Q: What does transition-state theory with Eckart tunneling on PW6B95-D3(BJ)//ωB97X-D3(BJ) give for the gas-phase addition RuO4 + H2O → RuO3(OH)2 (remark: not checked against measurements; may be far slower at low pressure)?
A: The log10 of the rate constant in cm³ molecule⁻¹ s⁻¹ (100 °C, high-pressure limit) is -31.1, the log10 of the rate constant in cm³ molecule⁻¹ s⁻¹ (200 °C, high-pressure limit) is -27.2, the log10 of the rate constant in cm³ molecule⁻¹ s⁻¹ (300 °C, high-pressure limit) is -24.7 and the log10 of the rate constant in cm³ molecule⁻¹ s⁻¹ (400 °C, high-pressure limit) is -22.8.